Calculated properties

theta-alumina, substitutional silicon on the aluminum site (Si_Al), 4-fold O-coordinated Al site, mean distance 1.77 Å, total magnetic moment 0 μB for q = +1 and 1 μB for q = 0 by r²SCAN (remark: one charge is never the lowest (negative U); from an extrapolated curve; such barriers missed their lab check, and real ones can be far lower) => classical electron capture barrier at charge +1 from the configuration coordinate diagram 0.54 eV, Marcus barrier for electron capture in charge state +1 0.54 eV, Marcus barrier for valence-band hole capture by the 0 charge state 0.72 eV
VSi2 in P6222, free-standing 1.9 nm thick (0001) film, 9 atomic layers, 300 K, current along [10-10] by RPBE on rescaled r2SCAN geometries (remark: not checked against measurements) => ballistic conductance per unit width at E − EF = -0.2 eV 7.74 G₀/nm, ballistic conductance per unit width at E − EF = -0.1 eV 6.86 G₀/nm, ballistic conductance per unit width at E − EF = +0.1 eV 7.64 G₀/nm, ballistic conductance per unit width at E − EF = +0.2 eV 7.43 G₀/nm
isolated Cr adatom on Cu(110) by RPBE (remark: the same calculation in r2SCAN+rVV10 missed its lab check on barriers) => ΔE_hop, easy direction 0.162 eV, ΔE_hop, second easiest direction 1.005 eV, Ea for exchange with a surface atom 0.243 eV
bare m-ZrO2(-111) surface, Si atom (bonded to 4 H, and to O of the surface) of intact adsorbed SiH4, surface coverage 0.75 nm⁻² by r2SCAN+rVV10 (remark: at best metastable, as a reacted form is lower) => shortest Si–H bond length 1.48 Å, distance from Si to its farthest bonded H neighbor 1.64 Å, length of the Si-O bond to the substrate 1.73 Å, z − z(top heavy atom of the adsorbate-free surface) 1.1 Å
reaction Rh(acac)(cod)* → Rh(cod)* + acac* on Rh(111) precovered with 11.4 Al per nm², 1.57 nm² cell, acac: acetylacetonate, cod: 1,5-cyclooctadiene by r2SCAN+rVV10//rev-vdW-DF2 (remark: the same calculation in rev-vdW-DF2 missed its lab check on clean surfaces' barriers; the layer has a lower arrangement that the search missed; the search may have missed a lower arrangement of the layer; the slab's lower magnetic state isn't used) => apparent activation barrier, referenced to the gas-phase reactant -4.41 eV
reaction Me-amd* → CH3NC(CH3)NCH2* + H* on Ni/Si-terminated NiSi(010) (axes b < a < c), Me-amd: N,N'-dimethylacetamidinate by r2SCAN+rVV10//rev-vdW-DF2 (remark: not checked against measurements) => reaction energy at infinite separation of the adsorbed species -0.51 eV
diamond (carbon), defect pair of substitutional arsenic and a carbon self-interstitial (As_C–C_i), charge +2, spin 1/2, about Cs symmetry, nucleus: C with 3 C at 1.40 to 1.49 Å and 1 As at 1.82 Å, 2.15 Å from the atom with the most spin by PBEsol on HSE06 geometries => carbon-13 contact hyperfine coupling 74.9 MHz, ¹³C anisotropic hyperfine parameter b (A∥ = a + 2b) 10.6 MHz, local spin population from Voronoi analysis 0.084 electrons
amorphous TiSi2O6, reaction Si-O + NH3 → Si-NH2 + H-O of one molecule with one Si-O bond, at one 1.61 Å bond picked as typical, with the attacked Si bonded to 4 O, and the leaving O to 2 Si at an angle of 134° to the bond, in the product by r2SCAN+rVV10 (remark: a learned potential made the glass; other bonds change too; the attacked bond doesn't fully break) => atoms-in-molecules (AIM) charge on the Si undergoing attack 3.21 e, Bader charge of the leaving oxygen -1.51 e, Bader charge q of the N from the incoming molecule -1.56 e, AIM charge on the hydrogen atom being transferred 0.68 e
(110) face of silicon with F at a coverage of 7.2 nm⁻² substituting for H in an original termination of one H per outermost atom, recoil ejection of SiF from the surface, single trajectory, recoil energy 8.874 eV, whole SiF group kicked along the outward surface normal, 3 Si–Si bonds to the surface, group's Si atom 1.33 Å below the topmost atom, 1.25 nm² cell, 0 K by r2SCAN molecular dynamics => maximum pull-back force F_max(SiF) 3.96 eV/Å, outward z-displacement of SiF at the point of maximum force 1.08 Å, polar ejection angle θ of SiF at the moment of escape 51 deg, surface-parallel component of the SiF translational energy at escape 0.47 eV, internal kinetic energy of SiF at the moment of escape 0.03 eV, slab KE as the SiF fragment clears the surface 1.53 eV
wurtzite aluminum nitride, defect pair of substitutional carbon on the nitrogen site and substitutional hafnium on the aluminum site (C_N–Hf_Al), charge 0, atom: C with 3 Al at 1.92 Å and 1 Hf at 2.03 Å, part of the defect by r²SCAN => C Bader charge q (ground state) -2.60 e
dissociation of adsorbed HCOOH into adsorbed HCOO and H on Pt(111) by r2SCAN+rVV10//rev-vdW-DF2 (remark: not checked against measurements) => reaction energy at infinite separation of the adsorbed species -0.30 eV
4H-silicon carbide in P63mc, defect pair of substitutional magnesium on the silicon site and substitutional phosphorus on the silicon site (Mg_Si–P_Si), 4H polytype, q = +1, S = 1, Si(k)–Si(k) sites, near-C1 symmetry by r2SCAN on HSE06 geometries (remark: such values missed their lab check; not corrected for spin contamination; D's sign means little) => ZFS parameter D (spin-spin only) 1413 MHz, absolute value of the rhombic ZFS parameter E (spin-spin part) 468 MHz
polar orthorhombic (Pca21) Hf0.5Zr0.5O2 with Y on 3.12% of the cation sites and F on 1.56% of the anion sites, no applied stress, one quasirandom Zr16Hf15YO63F supercell, lowest-energy route found for polarity inversion of 32 f.u., path unconstrained by HSE06 on r2SCAN+rVV10 geometries => calculated E_gap (at the transition state) 5.74 eV
WF6 adsorbed on amorphous Ta2O5 with 4.7 OH per nm², coverage 0.79 per nm², intact by r2SCAN+rVV10 (remark: not checked against measurements; one small patch, and a learned potential made the glass; the surface is metastable, as it has a lower form) => adsorption energy E_ads (negative = exothermic) -1.19 eV
Si–Si bond cleavage by water in the Si cluster model SiH2(SiH3)-SiH3 in the aqueous phase, pure water, 6 explicit water molecules added, associative alternative to the lowest pathway identified by PBE0-D3(BJ)/SMD//B3LYP-D4 (remark: this method missed its lab check) => largest free energy barrier at 25 °C measured from the reactants or any preceding minimum 118.0 kJ mol⁻¹
Ge wet-etch step modeled by Ge-Ge cleavage of the Ge(GeH3)(OH)2-GeH3 cluster with F⁻(aq), 6 additional explicit waters, etchant concentration 1 mol/L, direct mechanism with no adduct formation, alternative to the lowest-energy path located by ωB97M-V/C-PCM//B3LYP-D4 (remark: this method missed its lab check; ωB97M-V's barriers for Ge and SiGe are far above those from measured etch rates) => largest free energy barrier at 25 °C measured from the reactants or any preceding minimum 98.1 kJ mol⁻¹